Simulation summary

## wurtzite CdS [P63mc], F on S's site
r2SCAN+rVV10 results
nearest-neighbour F–Cd distance, charge state +1: 2.35 Å
distance of the F atom from the lattice site, charge +1: 0.44 Å
nearest-neighbour F–Cd distance, charge state -1: 2.23 Å
distance of the F atom from the lattice site, charge -1: 1.37 Å

## the gas-phase protolysis MoO2Cl2 + N2H4 → MoO2(NH2NH)Cl + HCl
PW6B95-D3(BJ)//ωB97X-D3(BJ) results
remark: the same calculation in ωB97M-V missed its lab check on transition metals' reaction enthalpies
H(products) − H(reactants) at 298 K: 14.5 kJ/mol